atomic H adsorbed on Si-terminated IrSi(011) (axes b < a < c) precovered with 19.1 Ir per nm² (1.57 nm² cell) was studied in rev-vdW-DF2, where its minimum bond length from adsorbed-species hydrogen to surface iridium equals 1.58 Å.
Within harmonic transition-state theory on RPBE//rev-vdW-DF2, the reaction Rh(EtCp)(chd)* → Rh(cyclo[C(CHCH3)CHCHCHCH])(chd)* + H* on Rh(211) precovered with 1.1 (EtCp) per nm² (1.78 nm² cell, chd: 1,3-cyclohexadiene) (remark: DFT didn't follow the whole path; may be too fast, as any rise to the separated fragments isn't counted) is found to have a common logarithm of the reaction probability per surface collision from the gas phase at 300 °C, layer blocking not included of -11.8.
An ordered monolayer of the phosphonic acid C6H2F5O3P (R-PO(OH)2 → RPO3H* + ½ H2, R = pentafluorophenyl) on (110) face of bare molybdenum (2.86 molecules per nm², 1 per cell) was studied in rev-vdW-DF2 (remark: not checked against measurements), where its SAM formation energy per molecule vs the unfunctionalized surface and gas-phase precursor (negative if exothermic) equals -2.95 eV, its energy change per unit area on reaction of the gas with the uncoated surface (negative if energy is released) equals -8.4 eV/nm² and its work function of the bare surface equals 4.83 eV.
Fe at an interstitial site (Fe_i) in B1 N1 (F-43m, No. 216) (charge +1, 1 unpaired electron, no free-carrier scattering, 1e20 defects/cm³) was studied in HSE06 (partly with r²SCAN force constants) + T-matrix and Boltzmann transport (remark: the same calculation in r2SCAN missed its lab check on dopants that give free carriers; the defect's scattering is probably a little low; leaves out scattering by the defect's spin or reorientation; from a small supercell, whose images affect the defect strongly; rough, as a distortion around the defect is nearly unstable), where its κL reduction at 300 K equals 78 % and its extra thermal resistivity at T = 300 K equals 3.9 m K/kW.
A Zr vacancy defect (Vac_Zr) in zircon-type ZrSiO4 (net spin 1 μB at charge -1 and 0 μB at charge -2) was studied in HSE06 (remark: one charge is never the lowest (negative U); such energies were too low in their lab check), where its vertical transition energy for radiative electron capture, initial charge state -1 equals 3.45 eV, its Franck-Condon photoionization energy for electron release from charge -2 equals 6.09 eV, its vertical photoluminescence energy for hole capture at charge -2 equals 0.37 eV and its vertical optical ionization energy, hole to the valence band, initial charge state -1 equals 3.01 eV.
A surface Cu atom (bonded to 9 Cu, and to Cl and Al of the adsorbate; 0.1 Å above the adsorbate-free surface's top heavy atom; one of 2 alike) beside intact adsorbed AlMeCl2 on clean (111) surface of copper (coverage 1.14 per nm²) was studied in r²SCAN on r²SCAN+rVV10 geometries, where its ground-state partial charge on Cu from Bader analysis equals 0.06 e and its Cu Bader charge (core-hole state, incl. hole charge) equals 0.58 e.
Within r²SCAN-D4/SMD//B3LYP-D4 with 12 explicit outer waters, [Ge(OH)6]²⁻(aq) + C2H6O2(aq) ⇌ [Ge(C2H4O2)(OH)4]²⁻(aq) + 2 H2O (ligand, in any protonation state: ethylene glycol) (remark: not checked against measurements, and ωB97M-V/SMD's mean absolute error on binding constants is 2.5 log units) is found to have a log10 equilibrium constant (25 °C) of 3.3.
Within HSE06 on r²SCAN geometries, an O atom (bonded to 1 In and 2 Ga; 3.52 Å from the defect) at an O vacancy with one H 4.3 Å away (charge +1; as H on metal; the missing O was bonded to 2 In and 1 Ga; the metals nearest to the vacant site are Ga at 1.9 Å, In at 2.4 Å, In at 2.9 Å, Zn at 3.3 Å and Zn at 4.0 Å) in a-InGaZnO4 (low density, 4.75 g/cc) (remark: such values missed their lab check; a learned potential made the glass) is found to have an oxygen-17 quadrupolar coupling C_Q of 5.31 MHz.